Simulation summary

| Compound | Space group | Case | Method | Result |
|---|---|---|---|---|
| AuPt2Cs3Ge2 | Cmcm, No. 63 | - | r2SCAN+rVV10 | E_form -0.36 eV/atom |
| Pd3TlPbS2 | R-3m | - | DFT-r2SCAN | E_form -0.46 eV/atom |
| Ge2TeS | Cm | - | rev-vdW-DF2 | mean atomic volume 24.2 Å³ per atom |
| BaCu4S3 | Cmcm | - | r2SCAN+rVV10 | calculated minimum direct band gap 0.19 eV |
| ZnCaSbH | P4/nmm, No. 129 | - | DFT-r2SCAN | mean atomic volume 19.4 Å³ per atom |
| ScLu3Sb2 | P-4m2, No. 115 | - | DFT-r2SCAN | resistivity ρ at 300 K 43.0 uOhm cm |
| Li4CuCl5 | C2/c | - | r2SCAN+rVV10, averaged at 300 K | average hole effective mass 1.16 m_0 |
| BePbF4 | I41/a, No. 88 | temperature: 300 | DFT-PBEsol | phonon thermal conductivity κph in the best heat-conducting direction at 300 K (Boltzmann transport, PBEsol functional) 1.42 W/m-K; PBEsol-BTE mean phonon thermal conductivity at 300 K neglecting phonon-isotope scattering 1.30 W/m-K; τ_4ph⁻¹/τ_tot⁻¹ of heat-carrying modes (300 K, BTE, PBEsol) 18 %; MFP above which phonons contribute half of κL at 300 K from the Boltzmann transport equation with PBEsol 3.5 nm |
| NiYSi | P-6m2, No. 187 | - | DFT-r2SCAN | volumetric mass density 5.35 g/cc; E_coh per atom 5.29 eV/atom; DOS at EF 0.87 per eV per atom |
| Tl6Zn4PtS4 | P3m1, No. 156 | - | DFT-r2SCAN | width of the photon-energy interval showing hyperbolic behaviour 0.00 eV; metric chroma (C*) 6; L* 75; a* 6; color coordinate b* 3; lowest of the three principal plasma energies 0.11 eV |
| Ca2TlIn3 | P3m1 | - | DFT-r2SCAN | volumetric mass density 6.35 g/cc; energy relative to competing phases 3 meV atom⁻¹; E_coh per atom 2.78 eV/atom; DOS at EF 0.15 per eV per atom |
| CaN3Cl | P21/m, No. 11 | - | DFT-r2SCAN | volumetric mass density 2.57 g/cc; energy relative to competing phases 100 meV atom⁻¹; E_coh per atom 4.49 eV/atom |